With r²SCAN, we obtain for an In atom (bonded to 6 O; 3.64 Å from the defect) at interstitial H (charge -1; as H on metal; nearest metals In at 1.8 Å, Ga at 2.9 Å, Ga at 3.0 Å, Ga at 3.2 Å and Ga at 3.3 Å) in In-Ga-O in the amorphous phase (In:Ga at. ratio 1:1) (remark: such values missed their lab check, which had only other elements; a learned potential made the glass; usually not the lowest form at this charge) a quadrupole coupling C_Q of ¹¹⁵In of 181 MHz and a field-gradient asymmetry η of 0.81.
With LAK with a full core hole on r2SCAN geometries, we obtain for an O atom (neighbours Zn at 2.03 Å (which has 5 O), In at 2.11 Å (5 O), In at 2.16 Å (6 O), In at 2.28 Å (7 O)) in amorphous phase of In-Ga-Zn-O with 10:1:1 cation stoichiometry (defect-free, quenched sample 6, 1 eV broadening, energy scale calibrated to ZnO's measured peak) (remark: not checked against measurements; a learned potential made the glass) a peak cross-section of the O K-edge absorption (1st of 3 peaks) of 0.80 Mb, a peak cross-section of the O K-edge absorption (2nd of 3 peaks) of 0.79 Mb and a peak cross-section of the O K-edge absorption (3rd of 3 peaks) of 0.47 Mb.
Calculations on thermal ALD of Rh on Rh(211) from [RhCl(CO)2]2, then Si2H6 (doses: 10 Pa for 2 s then 100 Pa for 10 s, with 5 s purges) with a mean-field microkinetic model on rev-vdW-DF2 (worse than guessing on published processes) (remark: this model missed its lab check; every site acts as a step edge in the model; the model has no sink for the precursor's carbon, so any that stays limits growth; some by-products' volatility is assumed; saturation is unsure, as dense layers rebuild the surface; by-products leave only because the model's crowding weakens their binding; unlimited, CVD-like growth from an endless supply of gas) yield a net Rh growth per cycle (300 °C) of 170 atoms/nm² and a net Rh growth per cycle (400 °C) of 3200 atoms/nm².
With RPBE on r2SCAN geometries, we obtain for Rh on Ta's site in TiTaN2 (I41/amd) (an ordered alloy) (remark: not checked against measurements) a solution energy (against bulk Rh and bulk Ta) of 2.82 eV.
With RPBE-D3//r2SCAN+rVV10, we obtain for EtSH adsorbed on bare Si(111), with adatoms and rest atoms (2×2) (coverage 0.65 per nm², reacted: split into C2H5S (on Si) and H (on Si), 1 S-H bond opened) (remark: the same calculation in r2SCAN+rVV10 missed its lab check; other products may be lower) a reactive adsorption energy from the gas (negative if exothermic) of -2.15 eV.
With r2SCAN on HSE06 geometries, we obtain for substitutional Li on the Zn site paired with substitutional Li on the Zn site in InGaZnO₄ (No. 10) (Ga and Zn ordered in rows, charge -1, spin 1/2, about Cs symmetry, nucleus: Li with 4 O at 1.95 to 2.01 Å, part of the defect, 2.01 Å from the atom with the most spin, mean of 2 alike) an isotropic ⁷Li hyperfine coupling a of -2.84 MHz, an axial ⁷Li hyperfine coupling b (A∥ = a + 2b) of 2.46 MHz, a quadrupole coupling eQVzz/h of ⁷Li of -0.08 MHz and a net spin on the atom (in its Voronoi cell) of -0.005 electrons.
With PBEsol ΔSCF on r2SCAN+rVV10 geometries, we obtain for a Co atom (in C11H10Co2O5; bonded to 4 C, and to 2 Pt of the surface) of the adsorbed product of the step CCTBA → CO* + C11H10Co2O5* (CCTBA dissociates at its Co-C bond) on bare Pt(111) (coverage 0.94 per nm²) (remark: not checked against measurements; the program warned about the relaxation's electronic state; the product may have lower forms; less sure for a transition metal in a compound) a core-level Co 2p3/2 binding-energy shift (relative to Co bonded to 5 C and Co in gaseous CCTBA, after adding the adsorbate-free surface's work function) of -2.10 eV.
Calculations on the Ag vacancy at the (111) coherent twin boundary in Ag (No. 225) (relative to its site in the bulk) with RPBE on rescaled r2SCAN geometries (VASP) (remark: not checked against measurements) yield a site energy (0.0 Å from the fault's middle, in hexagonal stacking) of 0.001 eV and a site energy (2.4 Å from the fault's middle, in cubic stacking) of 0.000 eV.